First-principles data

## orthorhombic ordered Mg0.4Cd0.6S0.2Te0.8(100) surface (Imm2, #44), film 6.7 angstroms in thickness
GGA-PBEsol results
calculated lowest direct band-gap energy E_dir: 1.971 eV

## orthorhombic MgVO3 (Cmcm, #63), S substituting for O (S_O) (2-fold site), 1 in every 24 substituted
GGA-PBEsol results
total magnetization of the cell: 8 μB
largest atomic spin magnetic moment: 0.903 μB